When the gas-phase dissociation RuCl2(CO)4 → RuCl(CO)4 + Cl is calculated with r2SCAN-D4//ωB97X-D3(BJ) (remark: not checked against measurements), the bond dissociation energy at 0 K is 3.06 eV.
We ran ωB97M-V//ωB97X-D3(BJ) on the gas-phase dissociation InCl2(NHtBu) → InCl2 + NHtBu (remark: not checked against measurements) and found that its bond dissociation energy at 0 K is 2.75 eV.
When the gas-phase dissociation Mo(CO)4(PMe3) → Mo(CO)3(PMe3) + CO is calculated with B2GP-PLYP-D3(BJ)//ωB97X-D3(BJ) (remark: not checked against measurements), the bond dissociation energy at 0 K is 1.75 eV.
When the gas-phase dissociation n-C3F7I → CF3CFCF2I + F (parent molecule: heptafluoro-1-iodopropane) is calculated with ωB97M-V//ωB97X-D3(BJ) (remark: not checked against measurements), the bond dissociation energy at 0 K is 4.92 eV.
We ran r2SCAN-D4//ωB97X-D3(BJ) on the gas-phase dissociation MoH(CO)4 → Mo(CO)4 + H (remark: not checked against measurements) and found that its bond dissociation energy at 0 K is 1.66 eV.
We ran B2GP-PLYP-D3(BJ)//ωB97X-D3(BJ) on the gas-phase dissociation RhCl2(NH2) → RhCl2 + NH2 (remark: not checked against measurements; a ground state's spin is unsure) and found that its bond dissociation energy at 0 K is 2.47 eV.
When the gas-phase dissociation BH2(OiPr) → BH(OiPr) + H is calculated with ωB97M-V//ωB97X-D3(BJ) (remark: not checked against measurements), the bond dissociation energy at 0 K is 4.46 eV.
When the gas-phase dissociation TiCl(OMe)2 → Ti(OMe)2 + Cl is calculated with PBE0-D3(BJ)//ωB97X-D3(BJ) (remark: not checked against measurements), the bond dissociation energy at 0 K is 4.87 eV.
We ran ωB97M-V//ωB97X-D3(BJ) on the gas-phase dissociation MoOS → MoS + O (remark: not checked against measurements) and found that its bond dissociation energy at 0 K is 6.16 eV.
When the loss of AsH₃ from ZrF₄(AsH₃) to give ZrF₄ in the gas phase is calculated with r2SCAN-D4//ωB97X-D3(BJ) (remark: not checked against measurements), the bond dissociation energy at 0 K is 0.27 eV.
When the gas-phase dissociation GeCl2(py) → GeCl(py) + Cl (py: pyridine) is calculated with ωB97M-V//ωB97X-D3(BJ) (remark: not checked against measurements), the bond dissociation energy at 0 K is 4.11 eV.
We ran r2SCAN-D4//ωB97X-D3(BJ) on the gas-phase dissociation c-C4H7F → C4H6F (SMILES F[C]1CCC1) + H (parent molecule: fluorocyclobutane) (remark: not checked against measurements) and found that its bond dissociation energy at 0 K is 3.96 eV.
When cleavage of the RuCl–Cl bond in gas-phase RuCl₂ is calculated with PBE0-D3(BJ)//ωB97X-D3(BJ) (remark: not checked against measurements), the bond dissociation energy at 0 K is 4.00 eV.
We ran ωB97M-V//ωB97X-D3(BJ) on the gas-phase dissociation CoBr(CO) → CoBr + CO (remark: not checked against measurements; unsure, as CCSD(T) disagrees) and found that its bond dissociation energy at 0 K is 1.52 eV.
We ran r2SCAN-D4//ωB97X-D3(BJ) on the gas-phase dissociation Sr(allyl)2 → Sr(allyl) + allyl (remark: not checked against measurements) and found that its bond dissociation energy at 0 K is 2.27 eV.
When the gas-phase dissociation Hf(SiCl3)Cl3 → HfCl3 + SiCl3 is calculated with ωB97M-V//ωB97X-D3(BJ) (remark: not checked against measurements), the bond dissociation energy at 0 K is 2.80 eV.
We ran PBE0-D3(BJ)//ωB97X-D3(BJ) on cleavage of the TaCl₃–H bond in gas-phase TaHCl₃ (remark: not checked against measurements; a ground state's spin is unsure) and found that its bond dissociation energy at 0 K is 2.80 eV.
We ran r2SCAN-D4//ωB97X-D3(BJ) on the gas-phase dissociation GeMe(OMe)3 → GeMe(OMe)2 + OCH3 (remark: not checked against measurements) and found that its bond dissociation energy at 0 K is 3.65 eV.
We ran ωB97M-V//ωB97X-D3(BJ) on the gas-phase dissociation SnCl4(SMe2) → SnCl4 + Me2S (remark: not checked against measurements) and found that its bond dissociation energy at 0 K is 0.48 eV.
When the gas-phase dissociation AlBr3(thf) → AlBr2(thf) + Br (thf: tetrahydrofuran) is calculated with ωB97M-V//ωB97X-D3(BJ) (remark: not checked against measurements), the bond dissociation energy at 0 K is 4.62 eV.
We ran B2GP-PLYP-D3(BJ)//ωB97X-D3(BJ) on the gas-phase dissociation PbCl3 → PbCl2 + Cl (remark: not checked against measurements) and found that its bond dissociation energy at 0 K is 0.99 eV.
We ran PBE0-D3(BJ)//ωB97X-D3(BJ) on cleavage of the IrOI₂–O bond in gas-phase IrO₂I₂ (remark: not checked against measurements) and found that its bond dissociation energy at 0 K is 3.38 eV.
We ran PBE0-D3(BJ)//ωB97X-D3(BJ) on the gas-phase dissociation MnCl(CO)3 → MnCl(CO)2 + CO (remark: not checked against measurements) and found that its bond dissociation energy at 0 K is 0.77 eV.
When cleavage of the MoBr₃–O bond in gas-phase MoOBr₃ is calculated with r2SCAN-D4//ωB97X-D3(BJ) (remark: not checked against measurements), the bond dissociation energy at 0 K is 6.34 eV.
We ran r2SCAN-D4//ωB97X-D3(BJ) on the gas-phase dissociation TaF5(NCMe) → TaF5 + MeCN (NCMe: acetonitrile) (remark: not checked against measurements) and found that its bond dissociation energy at 0 K is 0.96 eV.
When the gas-phase dissociation Ni(CO)3(SMe2) → Ni(CO)2(SMe2) + CO is calculated with ωB97M-V//ωB97X-D3(BJ) (remark: not checked against measurements), the bond dissociation energy at 0 K is 0.95 eV.
When the gas-phase dissociation TaCl4(OSiMe3) → TaCl3(OSiMe3) + Cl is calculated with ωB97M-V//ωB97X-D3(BJ) (remark: not checked against measurements), the bond dissociation energy at 0 K is 3.91 eV.
We ran r2SCAN-D4//ωB97X-D3(BJ) on cleavage of the AlBr–Cl bond in gas-phase AlClBr (remark: not checked against measurements) and found that its bond dissociation energy at 0 K is 3.35 eV.
We ran ωB97M-V//ωB97X-D3(BJ) on the gas-phase dissociation TiF4(OMe2) → TiF4 + Me2O (remark: not checked against measurements) and found that its bond dissociation energy at 0 K is 0.64 eV.
We ran CCSD(T)//ωB97X-D3(BJ) on the gas-phase dissociation InH(OiPr) → In(OiPr) + H (remark: not checked against measurements) and found that its bond dissociation energy at 0 K is 0.82 eV.
We ran PBE0-D3(BJ)//ωB97X-D3(BJ) on the loss of NH₂ from GeF(NH₂) to give GeF in the gas phase (remark: not checked against measurements) and found that its bond dissociation energy at 0 K is 3.79 eV.
We ran B2GP-PLYP-D3(BJ)//ωB97X-D3(BJ) on cleavage of the PH(NH₂)–H bond in gas-phase PH₂(NH₂) (remark: not checked against measurements; a structure keeps a stray imaginary mode) and found that its bond dissociation energy at 0 K is 3.08 eV.